Simulation summary

## CaSiN2 [Pna21], S substituting for N (site 2 of 2), 1 in 16
SevenNet-0 (machine-learned potential) results
energy of substitution: 0.90 eV

## Nb₆Mg₃O₁₁ [P3̄m1], point defect As_Mg (4-fold site), substitution level 1/6
HSE06 hybrid DFT results
remark: doubtful: it includes the strain energy of another functional's geometry
energy of substitution: 7.03 eV

## LN-type zinc metatitanate, point defect Mn_Ti, substitution level 1/8
r2SCAN meta-GGA results
energy of substitution: 4.17 eV

## NbW6Mo [P4/mmm], Sc substituting for Nb, 1 in 4
HSE06 hybrid DFT results
energy of substitution: 1.05 eV

## Co₆MgP₄ [P6̄m2], point defect Te_P (9-fold site), substitution level 1/12
PET-MAD-S 1.6 (machine-learned potential) results
energy of substitution: 3.32 eV

## CuPt₃La₄ [Pmm2], point defect Pd_Pt (site 3 of 3), substitution level 1/12
r2SCAN meta-GGA results
energy of substitution: 0.87 eV

## Au₃Mg₅ [P6₃/mcm], point defect Cd_Mg (8-fold site), substitution level 1/20
DFT (PBEsol) results
energy of substitution: 0.37 eV

## L12 Fe3Pt [Pm-3m], Nb substituting for Pt, 1 in 8
PET-OMat-S (machine-learned potential) results
energy of substitution: 1.11 eV

## Pt2Cu5Zn [Pbam], Ga substituting for Cu (site 3 of 3), 1 in 20
HSE06 hybrid DFT results
remark: doubtful: it includes the strain energy of another functional's geometry
energy of substitution: -0.96 eV

## Sn₂Zr₃Sc [P4̄m2], point defect Sb_Sn, substitution level 1/8
DFT-LDA results
remark: doubtful: it includes the strain energy of another functional's geometry
energy of substitution: -0.62 eV

## Al₅GaPAs₅ [Pmm2], point defect Sb_P, substitution level 1/4
r2SCAN meta-GGA results
energy of substitution: 0.96 eV

## Nb₃TiC₂As₂ [P3m1], point defect Ag_Ti, substitution level 1/4
PET-OMat-S (machine-learned potential) results
energy of substitution: 4.74 eV

## La₈AsTe₄S₃ [R3̄m], point defect Br_S, substitution level 1/6
MACE-MPA-0 (machine-learned potential) results
energy of substitution: 1.48 eV

## Al₄NiPt₃ [P4/mmm], point defect Cu_Pt (14-fold site), substitution level 1/12
DFT (PBEsol) results
energy of substitution: 1.01 eV

## CuBC4N4 [P-43m], Ir substituting for Cu, 1 in 4
r²SCAN+SOC results
energy of substitution: 1.91 eV

## CaB₂GeO₆ [R3̄], point defect Pb_Ge, substitution level 1/4
MACE-MPA-0 (machine-learned potential) results
energy of substitution: 2.75 eV